DFT results

Crystal  Symmetry  Case  experiment  Theory  Remark  Surface energy per unit area [J/m^2]
PtZnSb  F-43m  (111) surface  -  DFT-r2SCAN  -  0.8
triclinic CoTi7(CO3)16(1 0 -1) slab  P-1  -  -  DFT-r2SCAN  may be polar  0.5
Fe2Co3Ge  P-3m1  (0001) surface  -  RPBE  -  1.6
cubic silicon dicarbodiimide(1 1 1) slab  Pn-3m  -  -  r2SCAN+rVV10  perhaps lowered by a distortion  0.9
orthorhombic Ni-Zn compound Ni5Zn(1 5 1) slab  Cmmm  -  -  DFT-r2SCAN  -  2.2
monoclinic Cd2Ge2SbAs3(2 1 0) slab  C2  -  -  r2SCAN+rVV10  -  0.7
K2AgBiCl6  Fm-3m  (221) surface  -  r2SCAN+rVV10  perhaps lowered by a distortion  0.3
CsBaI3  Cmcm  (041) surface  -  r2SCAN+rVV10  perhaps lowered by a distortion  0.3
chalcopyrite MgSnAs2(1 0 3) slab  -  -  -  r2SCAN+rVV10  -  0.8
LaHSiO3  P-62c  (10-10) surface  -  DFT-r2SCAN  -  1.0
joséite-A (Bi4TeS2)  -  (01-12) facet  -  r2SCAN+D4  -  0.4
Ag2HgGeTe3S  Cm  (010) surface  -  DFT-r2SCAN  -  0.3
CaGeO3 wollastonite  P-1  (10-1) surface  -  DFT-r2SCAN  -  0.8
rhombohedral Pd15P2 (palladium phosphide)  R-3  (11-26) facet  -  DFT-r2SCAN  -  1.5
orthorhombic Ba3SnO4 (barium tin oxide)  Pmn2_1  (0 1 0) facet  -  DFT-r2SCAN  -  0.4
rhombohedral ZrTaC2 (zirconium tantalum carbide)  R-3m  (10-14) facet  -  r2SCAN+rVV10  -  2.0
rutile titanium dioxide(1 1 0) slab  -  -  TiO2 (rutile, P42/mnm): mean surface energy 2.2 J/m² (anhydrous surface)  DFT-r2SCAN  -  0.8
tetragonal tricalcium aluminate(1 0 0) slab  I4/mmm  -  -  r2SCAN+rVV10  -  1.3
triclinic NiGa7Si8O28(1 1 -1) slab  P1  -  -  DFT-r2SCAN  may be polar  1.2
Tl2B2Se7  C2/c  (11-1) surface  -  DFT-r2SCAN  -  0.1
tetragonal Co-Ni-Al compound CoNi6Al(1 1 1) slab  P4/mmm  -  -  DFT-r2SCAN  -  2.4
cubic Mo-Ir compound MoIr3(1 1 0) slab  Pm-3m  -  -  DFT-r2SCAN  -  3.0
orthorhombic Ca-Cu-Sn compound Ca3Cu4Sn4(0 1 1) slab  Immm  -  -  DFT-r2SCAN  -  0.9
hexagonal Ca-Cd-Pb compound CaCdPb(11-21) slab  P-62m  different surface termination  -  DFT-r2SCAN  -  0.7